molybdenum gallium carbide Mo2GaC, (10-10) slab, ~8 Å thick, outermost Ga replaced by Al
functional: HISS
E_vac − E_F: 4.22 eV

YScAuAg intermetallic, (110) slab, ~10 Å thick, outermost Ag replaced by Zn
functional: DFT (LDA)
E_vac − E_F: 3.73 eV

ZrTa2N [P4/nmm], (100) surface, 4.9 Å film
functional: DFT-r2SCAN
E_vac − E_F: 3.38 eV

Ru2PtNiAl4 intermetallic [P4/mmm], (110) surface plane, 8.5 Å thin film
functional: DFT-r2SCAN
E_vac − E_F: 4.90 eV